Compound  Symmetry  Method  Remark  Alloy formation enthalpy from the Imm2 parent compounds Li2GeO3 and Li2GeS3 [meV per atom]
Li2GeSO2  Cc  PBEsol0  doubtful: it includes the strain energy of another functional's geometry  112.7
Li4Ge2S3O3  P1  GGA-PBEsol  -  126.2